We ran transition-state theory on HSE06-D3(BJ)//r2SCAN+rVV10 on the reaction O-H* + GaMe3 → O-GaMe2* + CH4 (first ligand exchange) on α-cristobalite SiO2(101) surface with a single-silanol density of 4.9 nm⁻² (cell cross-section 1.63 nm² parallel to the surface) (remark: r2SCAN+rVV10 missed its lab check on barriers) and found that its base-10 logarithm of the per-site rate (s⁻¹, per free site) of barrier crossing from the gas at 1 Torr and 100 °C is 1.4, its base-10 logarithm of the per-site rate (s⁻¹, per free site) of barrier crossing from the gas at 1 Torr and 200 °C is 1.2, its base-10 logarithm of the per-site rate (s⁻¹, per free site) of barrier crossing from the gas at 1 Torr and 300 °C is 1.1, its base-10 logarithm of the per-site rate (s⁻¹, per free site) of barrier crossing from the gas at 1 Torr and 400 °C is 1.1, its base-10 logarithm of the rate constant (s⁻¹) at 100 °C, with the adsorbed state as the initial state is 3.8 and its base-10 logarithm of the rate constant (s⁻¹) at 200 °C, with the adsorbed state as the initial state is 5.8. We ran HSE06-D3(BJ)//r2SCAN+rVV10 on the reaction Al* + 3 F* + 2 SiCl4(g) → Al vacancy + AlFCl2(g) + 2 SiFCl3(g) at a top Al atom (originally bonded to 5 F) on non-crystalline AlF3 (simulation cell with a 1.39 nm² cross-section parallel to the surface) (remark: r2SCAN+rVV10 missed its lab check on which materials etch; one site of one small amorphous model) and found that its energy change of the overall reaction per etched atom is 3.37 eV. We ran BEEF-vdW on rev-vdW-DF2 geometries on an ordered monolayer of the phosphonic acid C12H27O3P (R-PO(OH)2 → RPO3H* + ½ H2, R = dodecyl) on clean tantalum (110) surface (remark: this kind of calculation missed its lab check) and found that its most favourable monolayer density in terms of energy per molecule (of 3.72, 4.35 and 5.21) is 4.35 molecules/nm². When gaseous Hf(OH) (name: hydroxohafnium) is calculated with ωB97M-V//ωB97X-D3(BJ) (remark: not checked against measurements; spin-contaminated), the vertical ionisation energy (VIE) is 6.54 eV and the IP_ad is 6.42 eV.